First-principles data

| Formula | Case | Theory | Remark | Result |
|---|---|---|---|---|
| As substituting for Ge or Si at the NiSi0.5Ge0.5(10-1)/Si0.5Ge0.5(111) interface | 1.88×10¹⁴ per cm² | HSE06 | an idealized interface; the same calculation in r2SCAN failed its lab check | dopant energy at the interface relative to that in bulk Si0.5Ge0.5 -1.18 eV; dopant energy at the interface relative to that in bulk NiSi0.5Ge0.5 -0.66 eV; partition energy in NiSi0.5Ge0.5 relative to Si0.5Ge0.5 -0.52 eV; ΔΦBn (doped − undoped) 0.06 eV |
| Mo substituting for Ni at the type-B NiSi2(111)/Si(111) interface | 1.95×10¹⁴ per cm² | HSE06 | another sort of site lies lower; a nearly equal site gives another shift; a lone dopant may differ; an idealized interface; the same calculation in r2SCAN failed its lab check | dopant energy at the interface relative to that in bulk NiSi2 0.87 eV; ΔΦBn (doped − undoped) -0.59 eV |
| germanium substituting for gallium at the Pt(110)/β-Ga2O3(100) interface | 1.89×10¹⁴ per cm² | r2SCAN | a lone dopant may differ; an idealized interface; this method failed its lab check on Si and Ge | segregation energy from bulk β-Ga2O3 -1.11 eV; ΔΦBn (doped − undoped) -0.26 eV |
| Sb in place of Ge or Si at the interface of PtSi(110) on Si0.5Ge0.5(111) | 1.25×10¹⁴ per cm² | HSE06 | the reference site may not be converged; a lone dopant may differ; an idealized interface; the same calculation in r2SCAN failed its lab check | dopant energy at the interface relative to that in bulk Si0.5Ge0.5 -1.14 eV; dopant energy at the interface relative to that in bulk PtSi -1.83 eV; partition energy in PtSi relative to Si0.5Ge0.5 0.69 eV |
| Cu as an interstitial at the interface of Si0.5Ge0.5 on Si(001) | 1.69×10¹⁴ per cm² | r2SCAN | another sort of site lies lower; the alloy is an ordered stand-in | interface segregation energy E_seg with respect to bulk Si -0.01 eV; dopant energy at the interface relative to that in bulk Si0.5Ge0.5 -0.28 eV; site energy inside Si0.5Ge0.5 with respect to that inside Si 0.27 eV |
| interstitial sodium at the interface of Si0.5Ge0.5 grown on (001)-oriented silicon | 0.84×10¹⁴ per cm² | r2SCAN | the alloy is an ordered stand-in | interface segregation energy E_seg with respect to bulk Si -0.22 eV; dopant energy at the interface relative to that in bulk Si0.5Ge0.5 0.02 eV |
| Ti-site Co at the interface of TiSi2(111) (C54 structure) with silicon (001) | 1.12×10¹⁴ per cm² | HSE06 | an idealized interface; the same calculation in r2SCAN failed its lab check | interface segregation energy relative to bulk C54-TiSi2 -1.60 eV; ΔΦBn (doped − undoped) 0.16 eV |
| S in place of Si at the interface of WSi2(110) on Si(001) | 0.56×10¹⁴ per cm² | r2SCAN | the reference site may not be converged; an idealized interface; this method failed its lab check | interface segregation energy E_seg with respect to bulk Si -2.31 eV; dopant energy at the interface relative to that in bulk WSi2 -2.53 eV |
| substitutional C impurity (Ge or Si site) at the Si0.75Ge0.25-on-Si(110) interface | 0.6×10¹⁴ per cm² | r2SCAN | the alloy is an ordered stand-in | interface segregation energy E_seg with respect to bulk Si -0.06 eV; dopant energy at the interface relative to that in bulk Si0.75Ge0.25 -0.06 eV; change in the band discontinuities (Si0.75Ge0.25 minus silicon) 0.00 eV |
| Pt-for-Au substitution at the interface of an Au(001) film on GaAs(001) | 0.78×10¹⁴ per cm² | r2SCAN | an idealized interface; this method failed its lab check on Si and Ge | interface segregation energy E_seg with respect to bulk Au -0.37 eV; ΔΦBn (doped − undoped) 0.00 eV |
| interstitial bromine at the interface of Si0.75Ge0.25 grown on (001)-oriented silicon | 1.69×10¹⁴ per cm² | HSE06 | the alloy is an ordered stand-in | interface segregation energy E_seg with respect to bulk Si -0.14 eV; dopant energy at the interface relative to that in bulk Si0.75Ge0.25 0.03 eV; site energy inside Si0.75Ge0.25 with respect to that inside Si -0.17 eV |
| Si-doped Y3Ge5(0001)/Ge(111) interface (Si on Ge site) | 1.2×10¹⁴ per cm² | HSE06 | an idealized interface; the same calculation in r2SCAN failed its lab check | interface segregation energy E_seg with respect to bulk Ge -0.01 eV; dopant energy at the interface relative to that in bulk Y3Ge5 -0.01 eV; site energy inside Y3Ge5 with respect to that inside Ge 0.00 eV |
| gallium replacing silicon at the interface between CoSi2(110) and Si(110) | 1.59×10¹⁴ per cm² | HSE06 | the contact is strongly strained; the reference site may not be converged; an idealized interface; the same calculation in r2SCAN failed its lab check | interface segregation energy E_seg with respect to bulk Si -0.88 eV; dopant energy at the interface relative to that in bulk CoSi2 -0.62 eV; site energy inside CoSi2 with respect to that inside Si -0.26 eV |
| Ge substituting for Ga at the InAs/GaSb(001) heterointerface | 1.33×10¹⁴ per cm² | r2SCAN | - | dopant energy at the interface relative to that in bulk GaSb -0.02 eV |
| Bi_Ge or Bi_Si at the Ge/Si0.25Ge0.75(001) heterointerface | 1.59×10¹⁴ per cm² | HSE06 | the alloy is an ordered stand-in | dopant energy at the interface relative to that in bulk Si0.25Ge0.75 0.00 eV; interface segregation energy E_seg with respect to bulk Ge -0.01 eV; partitioning energy (bulk Ge minus bulk Si0.25Ge0.75) 0.01 eV |
| Ru in place of Ni at the interface of NiSi(100) on Si(111) | 1.3×10¹⁴ per cm² | r2SCAN | the contact is strongly strained; an idealized interface; this method failed its lab check | dopant energy at the interface relative to that in bulk NiSi -0.42 eV |